Simulation summary

With DFT-PBEsol, we obtain for TiSiC2 (space group P3m1) (+2% uniaxial strain along [0001]) a lattice constant a of 3.223 Å, a lattice constant c of 5.158 Å, a density of 3.578 g/cm³, a mean distance to the nearest neighbour of 1.919 Å, a shortest distance from Ti to its first shell of neighbours of 1.968 Å and a longest distance from Ti to its first shell of neighbours of 2.116 Å.